hexagonal NiFeSi (P6₃/mmc, hexagonal)
functional: r²SCAN
crystal density: 7.07 g/cm³
E_hull (compound itself excluded from the hull): 41 meV/atom
cohesive energy of the solid: 5.01 eV atom⁻¹
N(EF): 0.49 per eV per atom

monoclinic Fe₃Mn₂MgO₈ (Cm, monoclinic), transition: Curie
functional: r2SCAN+U fit to orders
mean-field Curie temperature from energy mapping: 669 K
paramagnetic Curie temperature θp by total-energy mapping of magnetic orders: -719 K